Simulation summary

rVV10 gives wurtzite SiGe in P63mc (started as wurtzite) (remark: doubtful: it includes the strain energy of another functional's geometry) a ΔE (vs. P63mc phase) of 2.55 meV per atom.
rev-vdW-DF2 predicts that hexagonal GaB₅N₃P₃ in P6̄m2 (P = 1 GPa) has an electron effective mass m* of 0.35 m_0.
r²SCAN gives monoclinic titanium platinum palladium silicide TiPt₂PdSi₄ in Pm (-4.5% (001) biaxial strain) a lattice constant a of 5.304 Å, a b-axis length of 3.364 Å, a length of lattice vector c of 6.513 Å, a density of 9.384 g cm⁻³, a mean NN distance of 2.441 Å and a shortest Si nearest-neighbour distance of 2.410 Å.
PET-OMAD-S (machine-learned potential) gives elpasolite Cs₂KGaF₆ a VRH shear modulus G of 18.47 GPa, an aggregate Young's modulus Y (VRH) of 47.55 GPa, a C11 of 70.98 GPa, a C12 of 20.35 GPa, a C44 of 14.93 GPa and an isotropic Poisson ratio (VRH) of 0.287.